DFT results

The (10-1) surface of eta2-CuAl (C2/m) was studied in RPBE, where its electron work function equals 4.28 eV.
Mg21Ta10N30 (Cm) was studied in DFT (r2SCAN), where its B0 equals 190 GPa.
tantalum molybdenum sulfide (Ta₃Mo₃S₂) (Amm2, no. 38) was studied in r2SCAN+rVV10, where its E_f equals -0.35 eV/atom.
rubidium gold selenide (Rb₃AuSe₂) (R-3c, no. 167) was studied in r2SCAN+rVV10, where its mass density equals 4.43 g/cm³, its E_hull (compound itself excluded from the hull) equals -45 meV/atom and its atomization energy per atom equals 3.04 eV/atom.
CdIn₃Ge₃SbO₁₄ (R-3m, no. 166) was studied in HSEsol, where its cell volume per atom equals 10.7 Å³/atom.
Within DFT (r2SCAN), strontium iron germanide (SrFe₂Ge₂) (C2/m, no. 12) is found to have an E_f of -0.26 eV/atom.
Within r2SCAN+rVV10, IrOsSbTeS₂ (P2₁, no. 4) (no spin) is found to have an E_f of -0.40 eV/atom.
CaTe₂O₅ (P2₁/c, no. 14) was studied in hybrid DFT (HSE06), where its theoretical minimum direct band gap equals 4.82 eV.